Calculated properties

LiBaP in P$\bar{6}$m2, #187; r2SCAN+rVV10; NN Li–P separation: 2.54 Å; NN Ba–P separation: 3.39 Å